Simulation summary

We ran r2SCAN on hexagonal MgZr5Al3 (P63/mcm) and found that its reflectivity at 450 nm is 52 %, its reflectivity at 550 nm is 54 %, its reflectivity at 633 nm is 50 % and its reflectivity at 650 nm is 50 %.
We ran r2SCAN on monoclinic Ca2AuSi (P21/m) and found that its reflectivity at 450 nm is 38 %, its reflectivity at 550 nm is 53 %, its reflectivity at 633 nm is 57 % and its reflectivity at 650 nm is 57 %.
We ran r2SCAN on orthorhombic Pt5Zn2Sn (Pbam) and found that its reflectivity at 450 nm is 59 %, its reflectivity at 550 nm is 68 %, its reflectivity at 633 nm is 71 % and its reflectivity at 650 nm is 71 %.
When RbCuScSe3 (P21/m) is calculated with r²SCAN+rVV10, the reflectivity at 450 nm is 23 %, the reflectivity at 550 nm is 17 %, the reflectivity at 633 nm is 16 % and the reflectivity at 650 nm is 15 %.
When tetragonal ZrTiCo (P4/nmm) is calculated with r2SCAN, the reflectivity at 450 nm is 55 %, the reflectivity at 550 nm is 50 %, the reflectivity at 633 nm is 55 % and the reflectivity at 650 nm is 54 %.
We ran r2SCAN on orthorhombic TiP2 (Pnma) and found that its reflectivity at 450 nm is 52 %, its reflectivity at 550 nm is 52 %, its reflectivity at 633 nm is 49 % and its reflectivity at 650 nm is 49 %.
We ran r2SCAN on Co3Al (Pm-3m) and found that its reflectivity at 450 nm is 55 %, its reflectivity at 550 nm is 49 %, its reflectivity at 633 nm is 60 % and its reflectivity at 650 nm is 61 %.
We ran r²SCAN+rVV10 on rhombohedral Ac2RhBr (R-3m) and found that its reflectivity at 450 nm is 34 %, its reflectivity at 550 nm is 30 %, its reflectivity at 633 nm is 36 % and its reflectivity at 650 nm is 37 %.
When tetragonal Ca2Sc2Si2O (I4/mmm) is calculated with r2SCAN, the reflectivity at 450 nm is 45 %, the reflectivity at 550 nm is 36 %, the reflectivity at 633 nm is 39 % and the reflectivity at 650 nm is 40 %.
We ran r2SCAN on tetragonal BaAuInSn2 (I4mm) and found that its reflectivity at 450 nm is 53 %, its reflectivity at 550 nm is 55 %, its reflectivity at 633 nm is 56 % and its reflectivity at 650 nm is 56 %.
We ran r2SCAN on monoclinic Sc4RuTe (P21/m) and found that its reflectivity at 450 nm is 45 %, its reflectivity at 550 nm is 45 %, its reflectivity at 633 nm is 46 % and its reflectivity at 650 nm is 46 %.
We ran r2SCAN on hexagonal Nb2ZnAl3 (P63/mmc) and found that its reflectivity at 450 nm is 52 %, its reflectivity at 550 nm is 52 %, its reflectivity at 633 nm is 55 % and its reflectivity at 650 nm is 55 %.
When ScPdSi2 (Cmcm) is calculated with r2SCAN, the reflectivity at 450 nm is 49 %, the reflectivity at 550 nm is 49 %, the reflectivity at 633 nm is 52 % and the reflectivity at 650 nm is 53 %.
When Ti9NbAl2 (P4/mmm) is calculated with r2SCAN, the reflectivity at 450 nm is 56 %, the reflectivity at 550 nm is 56 %, the reflectivity at 633 nm is 57 % and the reflectivity at 650 nm is 58 %.
When hexagonal ScRh6Si4 (P-6m2) is calculated with r2SCAN, the reflectivity at 450 nm is 50 %, the reflectivity at 550 nm is 50 %, the reflectivity at 633 nm is 53 % and the reflectivity at 650 nm is 54 %.
When tetragonal Ba2Au4AlSn3 (P-4m2) is calculated with r2SCAN, the reflectivity at 450 nm is 49 %, the reflectivity at 550 nm is 56 %, the reflectivity at 633 nm is 54 % and the reflectivity at 650 nm is 54 %.